r2SCAN meta-GGA run on interstitial H near the interface of HfO2 on Ge(001), 0.2 Å into the amorphous HfO2 from interface 1, the upper (001) face of Ge against HfO2, bonded to 1 O at charge +1, bonded to 1 O at charge -1 (remark: one site in one model; includes a wider rearrangement of the stack; the H stays a proton, with its electrons on the stack's own atoms; not converged with the cell's size; the same calculation in HSE06 missed its lab check) finished: effective U for charge state 0 = -0.40 eV
vdW-DF2 run on adsorbed methanol on the bare (110) surface of niobium, non-dissociative adsorption, θ = 0.81 nm⁻² (remark: the same calculation in r2SCAN+rVV10 missed its lab check; at best metastable, as a reacted form is lower in r2SCAN+rVV10) finished: adsorption energy (negative if bound) = -0.69 eV